First-principles data

SevenNet-0 (machine-learned potential) gives B6P3AsSb2 [Pm] a VRH shear modulus G of 49.11 GPa, an E_VRH of 130.5 GPa, a ν_VRH of 0.328, a Vickers hardness predicted by an empirical model of 7.415 GPa, a vL (polycrystal) of 6.452 km s⁻¹ and an isotropic aggregate VS of 3.261 km s⁻¹. GGA-PBEsol predicts that wurtzite InSb [P6_3mc] (remark: doubtful) has a VRH shear modulus G of 18.24 GPa, an E_VRH of 47.93 GPa, an elastic stiffness coefficient c11 of 68.05 GPa, an elastic stiffness coefficient c12 of 36.23 GPa, an elastic stiffness coefficient c13 of 22.88 GPa and an elastic stiffness coefficient c33 of 85.43 GPa. Experimentally, InSb (F-43m) has a shear modulus of 23 GPa (isotropic average). Experimentally, InSb (zincblende, F-43m) has a Young's modulus of 61.9 GPa (isotropic polycrystal average). EAM (force field) gives Al2AgCu [P-6m2] (remark: doubtful: it relaxed to a cell whose proportions differ from the given one's by over 8%) a VRH shear modulus G of 30.33 GPa, an E_VRH of 83.03 GPa, an elastic stiffness coefficient c11 of 168.1 GPa, an elastic stiffness coefficient c12 of 99.33 GPa, an elastic stiffness coefficient c13 of 72.12 GPa and an elastic stiffness coefficient c33 of 139.6 GPa. MACE-MPA-0+D3(BJ) (machine-learned potential) predicts that Cu2GaTlS4 [I-4] has a VRH shear modulus G of 23.08 GPa, an E_VRH of 62.60 GPa, an elastic stiffness coefficient c11 of 89.32 GPa, an elastic stiffness coefficient c12 of 62.25 GPa, an elastic stiffness coefficient c13 of 64.25 GPa and an elastic stiffness coefficient c33 of 92.02 GPa. SevenNet-l3i5 (machine-learned potential) gives AlTaO4 [Pnc2] a VRH shear modulus G of 83.52 GPa, an E_VRH of 220.0 GPa, a ν_VRH of 0.317, a vL (polycrystal) of 6.560 km s⁻¹, an isotropic aggregate VS of 3.397 km s⁻¹ and a Debye temperature from elastic wave velocities of 518.7 K. DFT-LDA predicts that ordered Hg0.5Zn0.5Se [P3m1] (remark: doubtful) has a VRH shear modulus G of 19.69 GPa, an E_VRH of 53.37 GPa, an elastic stiffness coefficient c11 of 83.92 GPa, an elastic stiffness coefficient c12 of 50.09 GPa, an elastic stiffness coefficient c13 of 43.62 GPa and an elastic stiffness coefficient c33 of 115.4 GPa. SevenNet-0 (machine-learned potential) gives Rb2Cu3S4 [Fmmm] a VRH shear modulus G of 7.46 GPa, an E_VRH of 20.19 GPa, a ν_VRH of 0.353, a vL (polycrystal) of 2.954 km s⁻¹, an isotropic aggregate VS of 1.409 km s⁻¹ and a Debye temperature from elastic wave velocities of 163.5 K. PET-OMat-S (machine-learned potential) predicts that MoRuSi [F-43m] (on the lattice of MoCoSi) has a VRH shear modulus G of 77.84 GPa, an E_VRH of 218.2 GPa, an elastic stiffness coefficient c11 of 446.8 GPa, an elastic stiffness coefficient c12 of 330.2 GPa, an elastic stiffness coefficient c44 of 94.45 GPa and a ν_VRH of 0.402. PET-MAD-S 1.6 (machine-learned potential) gives ZnTe [F-43m] a VRH shear modulus G of 24.28 GPa, an E_VRH of 62.21 GPa, an elastic stiffness coefficient c11 of 68.46 GPa, an elastic stiffness coefficient c12 of 36.87 GPa, an elastic stiffness coefficient c44 of 32.38 GPa and a ν_VRH of 0.281. In the lab, it shows a shear modulus of 23.5 GPa, a Young's modulus of 61.1 GPa, a C11 of 71.5 GPa (cubic, single crystal, 298 K), a C12 of 40.78 GPa (cubic, single crystal, 298 K, constant E), a C44 of 31.15 GPa (cubic, single crystal, 298 K, constant E) and a Poisson's ratio of 0.3. Stillinger-Weber (force field) predicts that CdHgZnS3 [P3m1] has a VRH shear modulus G of 33.75 GPa, an E_VRH of 88.47 GPa, an elastic stiffness coefficient c11 of 127.9 GPa, an elastic stiffness coefficient c12 of 53.28 GPa, an elastic stiffness coefficient c13 of 51.95 GPa and an elastic stiffness coefficient c33 of 131.0 GPa. GGA-PBEsol gives LiYSeTe [P3m1] a VRH shear modulus G of 24.35 GPa, an E_VRH of 60.65 GPa, an elastic stiffness coefficient c11 of 85.40 GPa, an elastic stiffness coefficient c12 of 27.05 GPa and an elastic stiffness coefficient c13 of 15.48 GPa. MACE-MPA-0 (machine-learned potential) gives ordered Si0.5Ge0.5 [P6_3/mmc] a VRH shear modulus G of 21.51 GPa, an E_VRH of 59.00 GPa and an energy relative to the Cm phase of 341.0 meV/atom.